DFT results

When Bi2Cl8Hg3S2 [C2/m] is calculated with r2SCAN+rVV10, the 6s orbital population per Bi atom (occupied states) is 2.0, the Bi 6s-band center vs. VBM (occupied states) is -8.90 eV, the 6p orbital population per Bi atom (occupied states) is 1.8, the 5d orbital population per Hg atom (occupied states) is 9.9, the Hg 5d-band center vs. VBM (occupied states) is -5.48 eV and the 3p orbital population per S atom (occupied states) is 4.7. When P6Ru7Zr4 [Im-3m] is calculated with r²SCAN, the 4d orbital population per Zr atom (occupied states) is 3.0, the E_F-referenced center of mass of the occupied Zr 4d partial DOS is -3.42 eV, the 4d orbital population per Ru atom (occupied states) is 7.3, the E_F-referenced center of mass of the occupied Ru 4d partial DOS is -2.97 eV, the 3p orbital population per P atom (occupied states) is 3.5 and the E_F-referenced center of mass of the occupied P 3p partial DOS is -4.97 eV. We ran r2SCAN+rVV10 on Br4Fr3Na [Cmmm] and found that its 4p orbital population per Br atom (occupied states) is 5.8 and its Br 4p-band center vs. VBM (occupied states) is -0.55 eV. When Pt3RhTi4 [Pm] is calculated with r²SCAN, the 3d orbital population per Ti atom (occupied states) is 2.8, the E_F-referenced center of mass of the occupied Ti 3d partial DOS is -2.34 eV, the 4d orbital population per Rh atom (occupied states) is 8.3, the E_F-referenced center of mass of the occupied Rh 4d partial DOS is -3.13 eV, the 5d orbital population per Pt atom (occupied states) is 8.9 and the E_F-referenced center of mass of the occupied Pt 5d partial DOS is -4.31 eV. When GdMgB5O10 [P21/c] is calculated with r²SCAN, the 2p orbital population per O atom (occupied states) is 4.9 and the O 2p-band center vs. VBM (occupied states) is -2.93 eV. When Tl4CeS4 [C2/m] is calculated with r2SCAN+rVV10, the 3p orbital population per S atom (occupied states) is 4.5 and the S 3p-band center vs. VBM (occupied states) is -1.92 eV. We ran r²SCAN on Rh3Sb2Sr [C2/m] and found that its 4d orbital population per Rh atom (occupied states) is 8.5, its E_F-referenced center of mass of the occupied Rh 4d partial DOS is -2.28 eV, its 5s orbital population per Sb atom (occupied states) is 1.6, its E_F-referenced center of mass of the occupied Sb 5s partial DOS is -10.12 eV, its 5p orbital population per Sb atom (occupied states) is 3.5 and its E_F-referenced center of mass of the occupied Sb 5p partial DOS is -3.77 eV. We ran r²SCAN on As4CaCu8 [I4/m] and found that its 3d orbital population per Cu atom (occupied states) is 9.7, its E_F-referenced center of mass of the occupied Cu 3d partial DOS is -3.14 eV, its 4s orbital population per As atom (occupied states) is 1.8, its E_F-referenced center of mass of the occupied As 4s partial DOS is -11.42 eV, its 4p orbital population per As atom (occupied states) is 4.3 and its E_F-referenced center of mass of the occupied As 4p partial DOS is -3.73 eV. We ran r2SCAN+U on K3Nb2O9Pu [P-3m1] and found that its 3p orbital population per K atom (occupied states) is 5.9, its K 3p-band center vs. VBM (occupied states) is -11.50 eV, its 6d orbital population per Pu atom (occupied states) is 1.6, its Pu 6d-band center vs. VBM (occupied states) is -3.13 eV, its 5f orbital population per Pu atom (occupied states) is 4.6 and its Pu 5f-band center vs. VBM (occupied states) is -1.86 eV. We ran r²SCAN on Ca3In3Zn8 [Immm] and found that its 3d orbital population per Zn atom (occupied states) is 10, its E_F-referenced center of mass of the occupied Zn 3d partial DOS is -7.52 eV, its 5s orbital population per In atom (occupied states) is 1.4, its E_F-referenced center of mass of the occupied In 5s partial DOS is -5.67 eV, its 5p orbital population per In atom (occupied states) is 3.0 and its E_F-referenced center of mass of the occupied In 5p partial DOS is -2.88 eV. We ran r2SCAN+rVV10 on CuF8Zn2 [P-1] and found that its 3d orbital population per Cu atom (occupied states) is 8.6, its Cu 3d-band center vs. VBM (occupied states) is -4.39 eV, its 3d orbital population per Zn atom (occupied states) is 9.9, its Zn 3d-band center vs. VBM (occupied states) is -2.95 eV, its 2p orbital population per F atom (occupied states) is 5.6 and its F 2p-band center vs. VBM (occupied states) is -2.49 eV. We ran r²SCAN on CrMoV2 [P4/mmm] and found that its 3d orbital population per V atom (occupied states) is 3.9, its E_F-referenced center of mass of the occupied V 3d partial DOS is -1.61 eV, its 4d orbital population per Mo atom (occupied states) is 5.4, its E_F-referenced center of mass of the occupied Mo 4d partial DOS is -2.21 eV, its 3d orbital population per Cr atom (occupied states) is 5.2 and its E_F-referenced center of mass of the occupied Cr 3d partial DOS is -1.66 eV.